Simulation summary

- otherwise H-covered 3C-SiC(001)-2×1, loss peak (mostly the Si-H stretch of SiH bonded to two C and Si) in the infrared difference spectrum (after less before, reacting groups only, field normal to the surface, 20 cm-1 line width) of the step C2H2(g) → C2H2* (at the two atoms of one dimer (bare Si and bare Si)), 1.5 nm² cell: r2SCAN+rVV10 (remark: not checked against measurements; the product may have lower forms) loss of infrared intensity per cell, expressed as that of a single line of equal height 7.3 km/mol